rhombohedral Al3O8V3 (R-3m) by r2SCAN meta-GGA -> energy relative to competing phases 20 meV atom⁻¹, density of states at the Fermi energy 0.21 per eV per atom
triclinic B7BiO12 (P1) by r2SCAN meta-GGA -> G-modulus 23 GPa, elastic modulus 56 GPa
tetragonal Fe2ScSi2(116) (I4/mmm) by r2SCAN meta-GGA -> surface energy σ 1.88 J m⁻²
Zn3WN4 (Pmn21), interstitial H by the study of a defect in HSE06 (with r2SCAN+rVV10's lattice and size correction) -> EC − ED of interstitial hydrogen (HSE06) 1.24 eV, defect acceptor ionization energy EA − EV calculated with HSE06 2.72 eV, deepest defect transition level measured from the nearer of the VBM and CBM (HSE06) 1.24 eV, HSE06 defect formation energy of interstitial hydrogen in the +1 charge state (Fermi level at the VBM, H2 gas reservoir) -0.44 eV
CaY2HfSe6 (C2/m) by G0W0 from r2SCAN (with r2SCAN's spin-orbit coupling added) -> computed direct bandgap Eg,dir (G0W0 with SOC) 3.28 eV, computed G₀W₀+SOC gap difference Eg(direct) − Eg(fundamental) 0.57 eV
Sr2HfSiO6 (Fm-3m) by r2SCAN meta-GGA -> computed band-gap energy 4.91 eV
orthorhombic BF4In (Pnma) by r2SCAN+rVV10 -> crystallographic density Dx 3.78 g/cm^3, energy relative to competing phases -93 meV atom⁻¹, atomization energy per atom 4.78 eV/atom
tetragonal ordered Cd0.75Zn0.25Te (I-42m) by HSE06+D3 -> computed band-gap energy 1.83 eV
cubic ReTa (Pm-3m) by r2SCAN meta-GGA -> crystallographic density Dx 18.84 g/cm^3, energy relative to competing phases -107 meV atom⁻¹, atomization energy per atom 8.26 eV/atom, density of states at the Fermi energy 0.21 per eV per atom
hexagonal HfNi6W (P6_3/mmc) by r2SCAN meta-GGA -> volume 12.1 Å³/atom
monoclinic FGeLiO2 (Pm) by the Bethe-Salpeter equation (on r2SCAN's bands) -> S1 exciton binding energy (BSE) 0.487 eV, offset above S1 of the lowest singlet exciton that is not optically dark 487 meV, ΔEST 52.9 meV
Al2NiO4 spinel by r2SCAN meta-GGA -> computed band-gap energy 1.51 eV; vs observed: optical gap = 3.34 eV (spinel, ceramic, 298 K, direct-transition plot, UV-Vis absorption)
monoclinic AgCu5O12Pt6 (P2/m) by r2SCAN meta-GGA -> G-modulus 43 GPa, elastic modulus 119 GPa
orthorhombic CaSb3Y2 (Immm) by r2SCAN meta-GGA -> volume 30.7 Å³/atom
tetragonal B2GeMn5(102) (I4/mcm) by r2SCAN meta-GGA -> E_vac − EF 4.35 eV
orthorhombic Al5Ir6Zn (Cmmm) by r2SCAN meta-GGA -> density of states at the Fermi energy 0.10 per eV per atom
BiInO3 (Pnma) by r2SCAN meta-GGA -> G-modulus 42 GPa, elastic modulus 108 GPa
monoclinic CsN44NbSi22TiVW8 (Pm) by r2SCAN meta-GGA -> magnetization M 0.00 Bohr magnetons per atom
tetragonal Fe2O8Sr3Ti(101) (P4/mmm) by r2SCAN+U -> surface energy σ 1.09 J m⁻²
cubic ordered K0.5Li0.5Ba0.5Sr0.5H3 (F-43m) by r2SCAN meta-GGA -> crystallographic density Dx 2.80 g/cm^3, energy relative to competing phases 159 meV atom⁻¹, atomization energy per atom 2.44 eV/atom
NiIn8Se7 (R3m), (11-20) surface, no spin by r2SCAN+rVV10 -> surface energy σ 0.48 J m⁻²
LiAlGeTe4 (I-4) by a fit to the RPA's screening (on r2SCAN's bands) -> inverse screening length μ 1.12 Å⁻¹
rhombohedral Be2MgO8P2(3-1-21) (R3) by r2SCAN meta-GGA -> surface energy σ 0.92 J m⁻²
trigonal HfO6TeZn (P312) by r2SCAN meta-GGA -> volume 11.9 Å³/atom